Crystal  Space group  System  Method  Result
Cd3Al3Sb3S2O  Cm  -  MACE-MPA-0 (machine-learned potential)  polycrystalline transverse sound velocity 1.869 km s⁻¹; Debye characteristic temperature from elastic data 211.4 K
tetragonal Ga5N4As  I-4m2  -  r2SCAN  atomic volume 13.2 Å³/atom
Sb3Se2  R-3m  -3.6% biaxial strain in the (0001) plane  PBEsol  minimum optical phonon frequency ω_min at the Γ point (imaginary modes negative) 41.18 1/cm
tetragonal BaRhCoP2  I-4m2  on the lattice of BaRhCoAs2  HSE06  calculated band gap 0.00 eV